{"compound": "TaRuCN", "space_group": "No. 156", "method": "DFT-PBE", "DOS near E_F (about ±0.2 eV) [states/eV per atom]": 0.616, "Fermi velocity averaged over the Fermi surface [10⁵ m/s]": 3.069}
{"compound": "Cr6Cu2CN", "space_group": "No. 225", "method": "DFT (LDA)", "DOS near E_F (about ±0.2 eV) [states/eV per atom]": 1.355}
{"compound": "Cs2CuAlI6", "space_group": "No. 123", "method": "DFT-PBE", "DOS near E_F (about ±0.2 eV) [states/eV per atom]": 0.141}
{"compound": "Ta2CN", "space_group": "No. 187", "method": "optB88-vdW", "DOS near E_F (about ±0.2 eV) [states/eV per atom]": 0.517, "Fermi velocity averaged over the Fermi surface [10⁵ m/s]": 3.912}
{"compound": "SiC", "space_group": "P-6m2", "method": "WC", "DOS near E_F (about ±0.2 eV) [states/eV per atom]": 0.291, "Fermi velocity averaged over the Fermi surface [10⁵ m/s]": 10.67}
{"compound": "AlB2-type hafnium diboride", "method": "PW91", "DOS near E_F (about ±0.2 eV) [states/eV per atom]": 0.101}
{"compound": "Sn2GePb", "space_group": "P3m1", "system": "-3% uniaxial strain along [0001]", "method": "rev-vdW-DF2", "DOS near E_F (about ±0.2 eV) [states/eV per atom]": 0.186, "Fermi velocity averaged over the Fermi surface [10⁵ m/s]": 3.826, "uniaxial stress (tension positive) [GPa]": -1.796}
{"compound": "WZr4C5", "space_group": "No. 166", "method": "DFT-PBEsol", "DOS near E_F (about ±0.2 eV) [states/eV per atom]": 0.238}
{"compound": "ScB2N3", "space_group": "Fmm2", "method": "r2SCAN+rVV10", "DOS near E_F (about ±0.2 eV) [states/eV per atom]": 0.192}
{"compound": "NiSi (nickel monosilicide)", "space_group": "No. 194", "system": "initial structure: wurtzite", "method": "DFT-PBEsol", "DOS near E_F (about ±0.2 eV) [states/eV per atom]": 0.481, "structural energy difference relative to the P213 form [meV/atom]": 463.4}
{"compound": "MnFe2PdNi2", "space_group": "No. 8", "system": "-1.2% equibiaxial strain in (001)", "method": "DFT-PBEsol", "DOS near E_F (about ±0.2 eV) [states/eV per atom]": 0.830, "near-E_F spin polarization [%]": -13.47, "largest single-site spin moment (m_max) [μ_B]": 3.245, "strain energy per atom [meV/atom]": 3.172, "mean in-plane stress σ_∥ (positive = tensile) [GPa]": -3.458}
{"compound": "Al3AsSe3", "space_group": "No. 160", "method": "DFT-r2SCAN", "DOS near E_F (about ±0.2 eV) [states/eV per atom]": 0.509}